{"compound": "orthorhombic Ba₂O₉SrZr₃", "space_group": "#65", "method": "MACE-MPA-0+D3(BJ) (machine-learned potential)", "formation energy [eV atom⁻¹]": -3.5}
{"compound": "trigonal Al₂InN₆Sc₃", "space_group": "#157", "method": "DFT (PBEsol)", "directionally averaged hole effective mass (harmonic mean) [m_e]": 1.319, "Hill shear modulus [GPa]": 56.56, "polycrystalline Young's modulus (Hill) [GPa]": 150.9, "single-crystal elastic constant C11 [GPa]": 260.9, "single-crystal elastic constant C12 [GPa]": 131.0}
{"compound": "monoclinic CuInO₈W₂", "space_group": "#3", "system": "-2% uniaxial strain along [001]", "method": "DFT (PBE)", "energy relative to the unstrained structure [meV atom⁻¹]": 2.515, "uniaxial stress σ (positive in tension) [GPa]": -3.268}
{"compound": "In2GaAlSb4", "space_group": "P-4m2", "system": "+3% uniaxial strain along [001], other dimensions held", "method": "PBE0", "calculated band gap Eg [eV]": 0.0}
{"compound": "monoclinic Al₂N₇Sc₅", "space_group": "#12", "method": "SevenNet-l3i5 (machine-learned potential)", "K0 [GPa]": 203}
{"compound": "orthorhombic Ga₂In₂PSb₃", "space_group": "#38", "method": "PET-OMat-S (machine-learned potential)", "volume per atom [Å3/atom]": 31}
{"compound": "orthorhombic GeSiTiZr", "space_group": "#25", "method": "LAK", "remark": "doubtful: it includes the strain energy of another functional's geometry", "formation energy [eV atom⁻¹]": -0.4}
{"compound": "orthorhombic Cs₃Ge₄Li", "space_group": "#62", "method": "PET-OMat-S+D3(BJ) (machine-learned potential)", "volume per atom [Å3/atom]": 34}
{"compound": "PtTe₂", "system": "two-dimensional crystal", "method": "DFT (PBEsol)", "remark": "without LO-TO splitting", "maximum zone-center phonon frequency (no LO-TO splitting) [cm⁻¹]": 183}
{"compound": "orthorhombic CSi", "space_group": "#44", "method": "RPBE", "near-Fermi-level density of states (DOS, window half-width ≈ 0.2 eV) [states/eV per atom]": 0.130}
{"compound": "trigonal CdSeTeZn", "space_group": "#156", "system": "+2.25% biaxial strain in the (11-20) plane, other dimensions held", "method": "HSE06 hybrid DFT", "calculated direct band gap [eV]": 1.320}
{"compound": "tetragonal AlInSb₂", "space_group": "#115", "system": "-1.5% biaxial strain in the (001) plane", "method": "PET-MAD-S 1.6 (machine-learned potential)", "remark": "without LO-TO splitting", "maximum zone-center phonon frequency (no LO-TO splitting) [cm⁻¹]": 314}